Calculated properties

Compound  Symmetry  Case  Method  Remark  Strain derivative of the defect formation energy, dE_f/dε, for biaxial tension in the (001) plane, q = +1, E_F at the VBM [meV/%]  Strain coefficient of the formation energy for uniaxial stress along [100], tension positive, charge state q = +1, E_F = VBM [meV/%]
monoclinic HfO2  #14  Cu–N complex (Cu_i–N_O), energetically preferred configuration in each charge state  DFT (r2SCAN)  the supercell may bias an open shell's anisotropy; not checked against measurements  -156  -73